Simulation summary

With rev-vdW-DF2//r²SCAN+rVV10, we obtain for the reaction O-H* + Hf(NMe2)4 → O-Hf(NMe2)3* + HNMe2 (Hf(NMe2)4 = tetrakis(dimethylamido)hafnium) at a full inhibitor layer of 2,2,6,6-tetramethyl-3,5-heptanedione (enol) (bound by Hthd + OH* → C11H19O2* + H2O; 1.7 per nm²) on amorphous HfO2 with 6.7 OH per nm² (1.19 nm² cell) (remark: not checked against measurements; a surface atom is drawn up, over an unknown barrier; one patch of a glass that a learned potential made) an adsorbed-product state energy with respect to the isolated reactants of 0.69 eV and a reaction energy between isolated reactants and isolated products of 0.44 eV.

Calculations on the reaction CH3CH2CH2* → CH3CH2CH* + H* on Si-terminated Mo3Si(110) with rev-vdW-DF2 (remark: not checked against measurements) yield a reaction energy relative to isolated adsorbed species, without coadsorbate interactions of 0.66 eV.

Calculations on the elementary step *SiH2Cl → *SiH2 + *Cl on the Ni/Si-terminated (010) facet of NiSi in the cell setting with b < a < c with optB88-vdW//rev-vdW-DF2 (remark: not checked against measurements) yield a reaction energy relative to isolated adsorbed species, without coadsorbate interactions of -0.66 eV.

With RPBE//rev-vdW-DF2, we obtain for the surface reaction MoH2_ads + H_ads → MoH_ads + H2_ads on Si-terminated tetragonal MoSi2(112) (remark: this method puts whole depositions too far uphill) a reaction energy relative to isolated adsorbed species, without coadsorbate interactions of 0.83 eV.

Calculations on the reaction Cl* + H* → HCl(g) (recombinative desorption) at the two atoms of one dimer (Si-Cl and Si-H) on otherwise H-covered Si0.5Ge0.5(001)-2×1 (2.46 nm² cell) with HSE06-D3(BJ)//r²SCAN+rVV10 (remark: not checked against measurements; one random arrangement of the alloy) yield a ΔE_rxn (separated products) of 2.96 eV.

Calculations on BH2F* → BHF* + H* on Rh(211) with RPBE//rev-vdW-DF2 (remark: not checked against measurements) yield a reaction energy relative to isolated adsorbed species, without coadsorbate interactions of 0.48 eV.

Calculations on CH2C(C)CHO* + O* → CH2C(C)CO* + OH* on Ru(10-15) with r²SCAN+rVV10//rev-vdW-DF2 (remark: not checked against measurements) yield a reaction energy relative to isolated adsorbed species, without coadsorbate interactions of 0.16 eV.

With RPBE//rev-vdW-DF2, we obtain for SiH3SiH2* dissociation to SiH3* + SiH2* on TaSi2(10-12)-Si (remark: not checked against measurements) a reaction energy relative to isolated adsorbed species, without coadsorbate interactions of -0.31 eV.

Calculations on the reaction BHF* → BF* + H* on Mo(110) with RPBE//rev-vdW-DF2 (remark: not checked against measurements) yield a reaction energy relative to isolated adsorbed species, without coadsorbate interactions of -0.24 eV.

With ωB97M-V//r²SCAN+rVV10, we obtain for the reaction Ru(dmbd)(CO)2* + H2 → Ru(dmbd)(CO)(H2)* + CO (with the co-reactant's H-H bond parted) on amorphous Si3N4 with 4.3 NH2 and 4.3 NH per nm², carrying the product of Ru(dmbd)(CO)3 → Ru(dmbd)(CO)2* + CO (lateral cell area: 1.16 nm²) (remark: not checked against measurements; its edge-sharing tetrahedra may be unusually reactive; one patch of a glass that a learned potential made; the slab has a lower form) an adsorbed-product state energy with respect to the isolated reactants of 0.92 eV, a reaction energy between isolated reactants and isolated products of 1.01 eV and an E_des of the gaseous product of 0.09 eV.

With optB88-vdW//rev-vdW-DF2, we obtain for ligand dissociation (Al(CH3CH(CH2)CH3)3I* → Al(CH3CH(CH2)CH3)2I* + CH3CH(CH2)CH3*) on the Al termination of Al3Ti(110) (remark: this method puts whole depositions too far uphill) a reaction energy relative to isolated adsorbed species, without coadsorbate interactions of -0.17 eV.

Calculations on W(C2H5)Cl4* → W(C2H4)Cl4* + H* on W(110) with r²SCAN+rVV10//rev-vdW-DF2 (remark: this method puts whole depositions too far uphill) yield a reaction energy relative to isolated adsorbed species, without coadsorbate interactions of -1.12 eV.

With rev-vdW-DF2, we obtain for the surface reaction Rh(CH2CHCH2)(CH2CCH2)(a) → Rh(CH2CHCH2)(a) + CH2CCH2(a) on Si-terminated MnP-structured RhSi(011) (axes b < a < c) (remark: this method puts whole depositions too far uphill) a reaction energy relative to isolated adsorbed species, without coadsorbate interactions of 0.02 eV.

Calculations on the reaction C4H9S* + H2O → BuSH + OH* at a full inhibitor layer of butanethiol (bound by BuSH → C4H9S* + ½ H2; 6.1 per nm²) on bare Co(0001) surface (lateral cell area: 1.47 nm²) with rev-vdW-DF2//r²SCAN+rVV10 (remark: r2SCAN+rVV10 missed its lab check on layers' densities and losses) yield an adsorbed-product state energy with respect to the isolated reactants of 1.34 eV, a reaction energy between isolated reactants and isolated products of 2.22 eV and an E_des of the gaseous product of 0.88 eV.

With optB88-vdW//rev-vdW-DF2, we obtain for the reaction CN* → C* + N* on Si-terminated IrSi(011) (axes b < a < c) (remark: not checked against measurements) a reaction energy relative to isolated adsorbed species, without coadsorbate interactions of 2.19 eV.

With r²SCAN+rVV10, we obtain for the reaction [C4H9O3P]H* + Hf(NMe2)4 → [C4H9O3P]Hf(NMe2)3* + HNMe2 (Hf(NMe2)4 = tetrakis(dimethylamido)hafnium) at a full inhibitor layer of butylphosphonic acid (bound by BuPO3H2 → PC4H10O3* + H*; 3.8 per nm²), less one molecule per cell, on clean (001) surface of C54-type TiSi2 (lateral cell area: 1.57 nm²) (remark: not checked against measurements; a chelated product may be lower; the slab has a lower form) an adsorbed-product state energy with respect to the isolated reactants of -2.12 eV and a reaction energy between isolated reactants and isolated products of -1.98 eV.

With optB88-vdW//rev-vdW-DF2, we obtain for cyclo[CCHCHCHCH]* → CHCHCHCCH* on Si-terminated NiSi2(111) (remark: not checked against measurements) a reaction energy relative to isolated adsorbed species, without coadsorbate interactions of 0.71 eV.

With r²SCAN+rVV10, we obtain for the reaction O-[C2H5]* + MoO2Cl2 → O-MoO2Cl* + [C2H5]Cl at a full inhibitor layer of iodoethane (bound by EtI + H* → C2H5* + HI; 4.5 per nm²) on amorphous Al2O3 with 7.2×10¹⁴ OH/cm² (lateral cell area: 1.11 nm²) (remark: not checked against measurements; one patch of a glass that a learned potential made; the slab has a lower form) an adsorbed-product state energy with respect to the isolated reactants of -1.03 eV and a reaction energy between isolated reactants and isolated products of -1.11 eV.

With r²SCAN+rVV10//rev-vdW-DF2, we obtain for the reaction Ir(CH2CHCH2)2* → Ir(CH2CHCH2)(CH2CCH2)* + H* on Ir(111) (remark: this method puts whole depositions too far uphill) a reaction energy relative to isolated adsorbed species, without coadsorbate interactions of -0.35 eV.

Calculations on the loss of one O atom from adsorbed HCO to the Al/Sc-terminated Al3Sc(111) surface, leaving CH* and O* with RPBE//rev-vdW-DF2 (remark: not checked against measurements) yield a reaction energy relative to isolated adsorbed species, without coadsorbate interactions of -1.71 eV.

Calculations on the reaction [CH3O3S]* + Hf(NMe2)4 → NMe2* + [CH3O3S]Hf(NMe2)3 (Hf(NMe2)4 = tetrakis(dimethylamido)hafnium) at a full inhibitor layer of methanesulfonic acid (bound by MeSO3H + OH* → CH3SO3* + H2O; 3.4 per nm²), less one molecule per cell, on amorphous SiO2 with 4.1×10¹⁴ OH/cm² (lateral cell area: 1.45 nm²) with r²SCAN+rVV10 (remark: not checked against measurements; one patch of a glass that a learned potential made; the separated products may be too high; the slab has a lower form) yield a reaction energy between isolated reactants and isolated products of -0.70 eV.

Calculations on the loss of one H atom from adsorbed CH3CH2CH3 to the Co/Si-terminated CoSi(100) surface, leaving CH3CHCH3* and H* with r²SCAN+rVV10//rev-vdW-DF2 (remark: not checked against measurements; the slab's lower magnetic state isn't used) yield a reaction energy relative to isolated adsorbed species, without coadsorbate interactions of 0.15 eV.

Calculations on the reaction MoO(NH)(OH)Cl* → Mo(NH)(OH)Cl* + O* on Mo/N-terminated β-Mo2N(001) with rev-vdW-DF2 (remark: this method puts whole depositions too far uphill) yield a reaction energy relative to isolated adsorbed species, without coadsorbate interactions of 0.95 eV.

With RPBE//rev-vdW-DF2, we obtain for the reaction Ta(NH3)Br4* → TaBr4* + NH3* on N-terminated ε-TaN(10-11) (remark: this method puts whole depositions too far uphill) a reaction energy relative to isolated adsorbed species, without coadsorbate interactions of -0.91 eV.